V_O + N near the interface of a-HfO$_{2}$ on a-InGa$_{3}$Zn$_{2}$O$_{8}$, 5.8 Å into the amorphous HfO2 from interface 1 | HSE (remark: one site in one model) | total spin magnetization in charge state +3: 2 Bohr magnetons | shortest bond length of the N atom, to O, charge state +3: 1.248 Å | IAO charge of the N atom, charge state +3: -0.09 e | Hirshfeld spin on the main spin-bearing atom, N, q = +3: 1.17 Bohr magnetons
Si_C defect near the polar-face SiO$_{2}$/4H-SiC interface, 1.1 Å into the 4H-SiC from interface 1, the Si face, (0001), of 4H-SiC against SiO2, at a site bonded to 4 Si | HSE (remark: one site in one model) | total spin magnetization in charge state 0: 0.00 Bohr magnetons | nearest-neighbour distance of the Si atom (Si–Si), q = 0: 2.169 Å | IAO charge of the Si atom, charge state 0: -0.32 e
single NO molecule on a free-standing h-BN monolayer with a pore formed by removing one six-membered ring and passivating each of the 6 edge atoms with one H, in its physisorption well | rev-vdW-DF2 on r2SCAN+rVV10 geometries (remark: the molecule can also react with the sheet) | total magnetic moment μ$_{tot}$ (spin contribution): 1 Bohr magnetons
one N atom on free-standing monolayer h-BN with a single B vacancy, at the transition state for passing through | r2SCAN+rVV10 (remark: changing places with one of the sheet's atoms may be far easier) | total magnetic moment μ$_{tot}$ (spin contribution): 0.00 Bohr magnetons
vacant O site near the boundary between non-crystalline HfO$_{2}$ and non-crystalline In$_{3}$GaZn$_{2}$O$_{8}$, 1.2 Å into the amorphous HfO2 from interface 2, at a site bonded to 3 Hf | HSE (remark: one site in one model; the defect moves or rebonds away from this site) | total spin magnetization in charge state +2: 0.00 Bohr magnetons | closest Hf–Hf distance across the vacancy at charge +2: 3.26 Å
an O vacancy with added H and F near the interface of amorphous Al2O3 on amorphous InGaZnO4, 1.5 Å into the amorphous InGaZnO4 from interface 1 | HSE (remark: one site in one model) | total spin magnetization in charge state +2: 0.00 Bohr magnetons
N vacancy with added O near the interface of SiO2 on the polar faces of GaN, 1.3 Å into the GaN from interface 1, the Ga face, (0001), of GaN against SiO2 | HSE (remark: one site in one model) | total spin magnetization in charge state +1: 0.00 Bohr magnetons | shortest bond length of the O atom, to Ga, charge state +1: 2 Å | IAO charge of the O atom, charge state +1: -0.71 e
H interstitial at Si$_{3}$N$_{4}$/polar GaN interfaces, 5.4 Å into the GaN from interface 2, the N face, (000-1), of GaN against Si3N4, bonded to 1 Ga + 1 N at charge +1, bonded to 3 Ga at charge -1 | HSE (remark: one site in one model) | total spin magnetization in charge state -1: 0.00 Bohr magnetons | shortest bond length of the H atom, to Ga, charge state -1: 1.797 Å | IAO charge of the H atom, charge state -1: -0.24 e
Ir on Mo's site in free-standing monolayer 2H-MoSe2 | HSE (remark: may be a broken-symmetry spin state; such sites, shapes and spins missed their lab check) | total magnetic moment (spin only) in charge state -1: 0.0 Bohr magnetons | total magnetic moment (spin only) in charge state -2: 1 Bohr magnetons
near-interfacial (V_O + NH) defect in a-SiO$_{2}$/a-InGaZnO$_{4}$ heterostructure model 2, 1.7 Å into the amorphous SiO2 from interface 1 | HSE (remark: one site in one model; the passivant doesn't stay bonded at the defect) | total spin magnetization in charge state +4: 0.00 Bohr magnetons
•Al≡N3 center near the Si$_{3}$N$_{4}$ interface with polar Al$_{0.25}$Ga$_{0.75}$N surfaces, 0.7 Å into the Al0.25Ga0.75N from interface 1, the metal face, (0001), of Al0.25Ga0.75N against Si3N4 | HSE (remark: one site in one model) | total spin magnetization in charge state +1: 0.00 Bohr magnetons | shortest bond length of the Al atom, to N, charge state +1: 1.841 Å | IAO charge of the Al atom, charge state +1: 1.14 e
vacant O site near the boundary between non-crystalline Al$_{2}$O$_{3}$ and non-crystalline InGaZn$_{4}$O$_{7}$, 5.1 Å into the amorphous Al2O3 from interface 2, at a site bonded to 3 Al | HSE (remark: one site in one model) | total spin magnetization in charge state +1: 1 Bohr magnetons | closest Al–Al distance across the vacancy at charge +1: 2.65 Å | Hirshfeld spin on the main spin-bearing atom, Al, q = +1: 0.39 Bohr magnetons
structural model 4 of the Si(001)/SiO$_{2}$ interface, Si dangling bond (backed by three Si, a centre of the Pb family) near the interface, 1.3 Å into the Si from interface 1 | HSE (remark: one site in one model) | total spin magnetization in charge state 0: 1 Bohr magnetons | nearest-neighbour distance of the Si atom (Si–Si), q = 0: 2.327 Å | IAO charge of the Si atom, charge state 0: -0.12 e | Hirshfeld spin on the main spin-bearing atom, Si, q = 0: 0.60 Bohr magnetons
O vacancy with 2 added H atoms near the amorphous HfO$_{2}$/amorphous SiO$_{2}$ interface, 0.3 Å into the amorphous HfO2 from interface 1 | HSE (remark: one site in one model) | total spin magnetization in charge state -2: 0.00 Bohr magnetons
O vacancy near the interface of an amorphous HfO$_{2}$ layer on a WS$_{2}$ monolayer, 4.2 Å into the amorphous HfO2 from interface 1, at a site bonded to 3 Hf | HSE06+D3(BJ) (remark: one site in one model) | total spin magnetization in charge state 0: 0.00 Bohr magnetons | closest Hf–Hf distance across the vacancy at charge 0: 3.42 Å
in-layer N interstitial defect in free-standing ML 2H-WS$_{2}$ | HSE (remark: the same atoms are lower as another defect; such sites, shapes and spins missed their lab check) | total magnetic moment (spin only) in charge state -1: 0.0 Bohr magnetons | separation between the N atom and its closest neighbour, S, for q = -1: 1.65 Å | net atomic charge of N from Bader analysis, charge state -1: -1.43 e
substitutional Cr–Te vacancy complex, with Cr at the Mo site, in freestanding monolayer 2H-MoTe$_{2}$ | HSE (remark: the spin is unsure; may be a broken-symmetry spin state; such sites, shapes and spins missed their lab check) | total magnetic moment (spin only) in charge state -1: 1 Bohr magnetons
interstitial H near the interface of amorphous HfO2 on monolayer WSe2, 0.3 Å into the monolayer WSe2 from interface 1, bonded to 1 O at charge +1, bonded to 1 Hf at charge -1 | HSE06+D3(BJ) (remark: one site in one model; its depth differs with its charge) | total spin magnetization in charge state -1: 0.00 Bohr magnetons | shortest bond length of the H atom, to Hf, charge state -1: 1.869 Å | IAO charge of the H atom, charge state -1: -0.34 e
vacant O site near the boundary between non-crystalline ZrO$_{2}$ and non-crystalline Al$_{2}$O$_{3}$, 5.2 Å into the amorphous Al2O3 from interface 2, at a site bonded to 3 Al | HSE (remark: one site in one model) | total spin magnetization in charge state +2: 0.00 Bohr magnetons | closest Al–Al distance across the vacancy at charge +2: 3.37 Å
single N$_{2}$ molecule on pristine free-standing 2D SiO$_{2}$ (hexagonal bilayer), in its physisorption well | r2SCAN+rVV10 | total magnetic moment μ$_{tot}$ (spin contribution): 0.00 Bohr magnetons
interstitial H near the interface of amorphous Al2O3 on amorphous SiO2, 1.5 Å into the amorphous SiO2 from interface 2, bonded to 1 O at charge +1, bonded to 1 Al at charge -1 | HSE (remark: one site in one model; the H stays a proton, with its electrons on the stack's own atoms) | total spin magnetization in charge state 0: 1 Bohr magnetons | shortest bond length of the H atom, to O, charge state 0: 0.974 Å | IAO charge of the H atom, charge state 0: 0.42 e | Hirshfeld spin on the main spin-bearing atom, Al, q = 0: 0.32 Bohr magnetons
O on S's site beside O on S's site in the same plane in free-standing monolayer 2H-MoS2 | HSE (remark: such sites, shapes and spins missed their lab check) | total magnetic moment (spin only) in charge state +1: 1 Bohr magnetons | total magnetic moment (spin only) in charge state 0: 0.0 Bohr magnetons
O dangling bond (backed by one Si) with added H near the interface of SiO2 on Si0.75Ge0.25(001) strained to Si, 5.4 Å into the amorphous SiO2 from interface 1 | HSE (remark: one site in one model) | total spin magnetization in charge state 0: 0.00 Bohr magnetons
adsorbed Sb atom (Sb_ad) on free-standing monolayer 1T-ZrSe$_{2}$ | HSE (remark: such sites, shapes and spins missed their lab check) | total magnetic moment (spin only) in charge state +2: 1 Bohr magnetons | separation between the Sb atom and its closest neighbour, Se, for q = +2: 2.58 Å | elevation of the antimony atom above the sheet's outer plane of atoms with charge +2: 1.77 Å | net atomic charge of Sb from Bader analysis, charge state +2: 0.88 e | total magnetic moment (spin only) in charge state +1: 0.0 Bohr magnetons | separation between the Sb atom and its closest neighbour, Se, for q = +1: 2.59 Å
one H atom on free-standing monolayer h-BN with a four-atom hole (one N and its three neighbours) whose 6 rim atoms are replaced by O, at the transition state for passing through | HSE06-D3(BJ) on r2SCAN+rVV10 geometries | total magnetic moment μ$_{tot}$ (spin contribution): 1 Bohr magnetons | theoretical E$_{g}$ at Γ (68-atom periodic sheet): 5.06 eV
In substituting for Si in free-standing monolayer MoSi$_{2}$N$_{4}$ | HSE (remark: such sites, shapes and spins missed their lab check) | total magnetic moment (spin only) in charge state 0: 1 Bohr magnetons | separation between the In atom and its closest neighbour, N, for q = 0: 2.01 Å | net atomic charge of In from Bader analysis, charge state 0: 1.67 e | total magnetic moment (spin only) in charge state -1: 0.0 Bohr magnetons | separation between the In atom and its closest neighbour, N, for q = -1: 2.02 Å | net atomic charge of In from Bader analysis, charge state -1: 1.67 e
V_O + F near the interface of a-HfO$_{2}$ on a-InGaZn$_{4}$O$_{7}$, 0.6 Å into the amorphous InGaZn4O7 from interface 1 | HSE (remark: one site in one model) | total spin magnetization in charge state +1: 0.00 Bohr magnetons | shortest bond length of the F atom, to Ga, charge state +1: 1.912 Å | IAO charge of the F atom, charge state +1: -0.51 e
O vacancy decorated with SH near the interface of amorphous HfO$_{2}$ on amorphous In$_{2}$O$_{3}$, 0.6 Å into the amorphous In2O3 from interface 1 | HSE (remark: one site in one model; the passivant doesn't stay bonded at the defect) | total spin magnetization in charge state +2: 1 Bohr magnetons | Hirshfeld spin on the main spin-bearing atom, S, q = +2: 0.64 Bohr magnetons
V_O near the orthorhombic Hf$_{0.5}$Zr$_{0.5}$O$_{2}$(100)/amorphous SiO$_{2}$ interface, 0.3 Å into the orthorhombic Hf0.5Zr0.5O2 from interface 2, at a site bonded to 1 Hf + 1 Si + 1 Zr | HSE (remark: one site in one model) | total spin magnetization in charge state -1: 1 Bohr magnetons | smallest Si-Hf spacing across the vacancy for defect charge -1: 2.83 Å | Hirshfeld spin on the main spin-bearing atom, Hf, q = -1: 0.33 Bohr magnetons
Ga vacancy near the interface of Al2O3 on GaN(0001), 4.2 Å into the GaN from interface 2, the N face, (000-1), of GaN against Al2O3, at a site bonded to 4 N | HSE (remark: one site in one model) | total spin magnetization in charge state -1: 2 Bohr magnetons | closest N–N distance across the vacancy at charge -1: 3.43 Å | Hirshfeld spin on the main spin-bearing atom, N, q = -1: 0.75 Bohr magnetons
Y-on-Al substitutional defect near the amorphous Al$_{2}$O$_{3}$/amorphous In$_{3}$GaZn$_{2}$O$_{8}$ heterointerface, 0.5 Å into the amorphous In3GaZn2O8 from interface 1, at a site bonded to 5 O | HSE (remark: one site in one model) | total spin magnetization in charge state 0: 0.00 Bohr magnetons | shortest bond length of the Y atom, to O, charge state 0: 2.076 Å | IAO charge of the Y atom, charge state 0: 1.25 e
O vacancy with added 2 H near the interface of HfO2/SiO2 on Si0.75Ge0.25(001) strained to Si, 0.1 Å into the amorphous SiO2 from interface 1, the upper (001) face of Si0.75Ge0.25 against SiO2 | HSE (remark: one site in one model; the passivant doesn't stay bonded at the defect) | total spin magnetization in charge state +1: 1 Bohr magnetons | Hirshfeld spin on the main spin-bearing atom, Si, q = +1: 0.50 Bohr magnetons